Simulation summary

With r²SCAN, we obtain for ZnRa₃Ge₂O₈ [P3̄m1] a ⟨V_Bader⟩(Ra) of 26.1 Å3, a ⟨V_Bader⟩(Zn) of 9.2 Å3, a ⟨V_Bader⟩(Ge) of 7.8 Å3 and a ⟨V_Bader⟩(O) of 14.9 Å3.
With r²SCAN, we obtain for LaZn₃Ga₃ intermetallic [P2₁/m] a DOS(E_F) of 0.27 per eV per atom.
Calculations on KCrHfS4 [P2/m] with r²SCAN yield a spin-orbit-corrected cohesive energy E_coh of 4.71 eV per atom.
With r²SCAN, we obtain for SrYAg10 [Pmmm] a bandwidth of hyperbolic dispersion of 0.00 eV and an average interband contribution to Im(ε) in the 800–2500 nm range of 31.
Calculations on C₄H₅N [Pnma] with r2SCAN+rVV10 yield an electron DOS mass m_de of 1.6 m_0, a CB effective density of states at 300 K of 5e+19 cm⁻³, an energy separation between the two lowest conduction bands of 0.28 eV, a m_h* of 3.8 m_0, a valence-band density-of-states effective mass of 6.8 m_0 and a VB effective density of states at 300 K of 4.5e+20 cm⁻³.
With r2SCAN+rVV10, we obtain for the cobalt manganese telluride Co₂MnTe₆ [C2/m] a magnitude of e²qQ/h at the Mn site of 8.49 MHz and a frequency of the uppermost Mn NQR line of 2.34 MHz.
Calculations on Ni2In-type GaNiMn with r²SCAN yield a magnetization of 1.19 T and a spin polarization ratio at the Fermi level of -3 %.
With r²SCAN, we obtain for TiVMn2 [P4/mmm] a volume-specific absorption cross-section σ_abs/V of a small sphere in H₂O (400–700 nm) of 11 μm²/μm³ and a volume-specific absorption cross-section σ_abs/V of a small sphere in H₂O (700–1350 nm) of 5.8 μm²/μm³.
With r²SCAN, we obtain for Cu₈AuAl₂ intermetallic [C2/m] a theoretical energy band gap of 0.00 eV.
With r²SCAN, we obtain for CoAuZn₆ intermetallic [C2/m] a nearest-neighbour Co–Zn distance of 2.50 Å, a nearest-neighbour Zn–Zn distance of 2.59 Å and a nearest-neighbour Au–Zn distance of 2.61 Å.
With r²SCAN, we obtain for the barium thulium copper oxide Ba₂TmCu₃O₆ [P4/mmm] an electron eff. mass (ab plane) of 0.68 m_0 and a conduction-band effective mass along c of 27 m_0.
Calculations on SrGa₂Se₄O₁₂ [P1̄] with r2SCAN shifted to the HSE06 gap yield a refractive index for 589 nm light polarised at an angle of 19° to the b-axis of 1.82, a refractive index (589 nm, 14° from c) of 1.91 and a refractive index at 589 nm in a direction 3° from the a axis of 1.95.
Calculations on VF5 [P212121] with r2SCAN+rVV10 yield an average electron effective mass of 16.00 m_0.
Calculations on eta-Al₂NiTi₃O with r²SCAN yield a magnetization M of 0.00 μB/atom.
With r²SCAN, we obtain for ScCo5Ga7 [Imm2] an electron occupation of the 3d subshell per scandium atom of 1.9, a centre of gravity of the occupied Sc 3d states with respect to the Fermi energy of -2.27 eV, an electron occupation of the 3d subshell per cobalt atom of 7.9, a centre of gravity of the occupied Co 3d states with respect to the Fermi energy of -2.35 eV, an electron occupation of the 4s subshell per gallium atom of 1.1 and a centre of gravity of the occupied Ga 4s states with respect to the Fermi energy of -7.03 eV.
Calculations on the yttrium indium germanide YInGe₂ [P4/mmm] with r²SCAN yield a real dielectric function ε_1(633 nm) of -17 and an imaginary part of the dielectric function at 633 nm of 17.
Calculations on Ca2SeF2 [I4/mmm] with r²SCAN yield a ⟨V_Bader⟩(Ca) of 12.5 Å3, a ⟨V_Bader⟩(Se) of 36.4 Å3 and a ⟨V_Bader⟩(F) of 13.0 Å3.
With r²SCAN, we obtain for Ti₂Pd₂GaAl intermetallic [P6̄m2] a magnetization M of 0.00 μB/atom.
Calculations on PdAu₂Bi₄ intermetallic [C2/m] with r2SCAN+rVV10 yield a reflectance (λ = 450 nm) of 65 %, a reflectance (λ = 550 nm) of 75 %, a reflectance (λ = 633 nm) of 78 % and a reflectance (λ = 650 nm) of 78 %.
Calculations on the silver magnesium titanium sulfide Ag₂MgTiS₄ [I4̄] with r²SCAN yield a nearest-neighbour Ti–S distance of 2.28 Å, a nearest-neighbour Mg–S distance of 2.44 Å and a nearest-neighbour Ag–S distance of 2.55 Å.
Calculations on Y6Ir5Ag [Immm] with r²SCAN yield a real dielectric function ε_1(633 nm) of -6.1 and an imaginary part of the dielectric function at 633 nm of 11.
With r2SCAN+U, we obtain for EuRbPO₄ [Pnma] a mean Eu spin moment together with the spin it induces in its surroundings of 6.99 Bohr magnetons.
With r²SCAN, we obtain for CaLa2Rh4Ga3 [P-4m2] a resistivity–mean free path product along the worst axis of 24.4 ×10⁻¹⁶ Ω m².
With r2SCAN+rVV10, we obtain for C₁₀H₂F₆ [P2₁/c] a ΔH_f of -0.64 eV per atom.